- Ge$_2$SeTe, ultrathin sheet, under an in-plane biaxial strain of +0.5%: r²SCAN+rVV10 calculated E$_{gap}$ 0.8 eV
- TiNbVSi$_6$ (P2): rev-vdW-DF2 density of states N(E) averaged over approximately E$_F$ ± 0.2 eV 0.302 states/eV per atom
- H$_2$CoO$_2$ (P-3m1), -1% (0001) biaxial strain: LDA+U net magnetic moment μ 0.6 μ_B/atom
- Fe$_6$Ga$_2$C (P4/mmm), -2.4% (100) biaxial strain: GGA-PBEsol volume 11 Å3/atom
- NiAs-type MgSe: r²SCAN ρ 4.192 g/cc, nearest-neighbor distance averaged over all atoms 2.735 Å, lattice parameter a 3.841 Å, c 6.404 Å, minimum pair distance r$_{min}$ around Mg sites 2.735 Å; vs experiment: MgSe (rock salt, Fm-3m): density 4.21 g/cm³
- ZrGeSi$_2$O$_8$ (Cmm2): rigid-ion Morse (force field) (remark: without LO-TO splitting) ω$_{max}$(Γ) 1025 1/cm
- Co$_2$Cu$_2$InGa (P-6m2): MACE-MPA-0 (machine-learned potential) bulk elastic modulus 133 GPa
- ScIn2GaN4 (P3m1): r²SCAN (remark: without LO-TO splitting) ω$_{max}$(Γ) 670 1/cm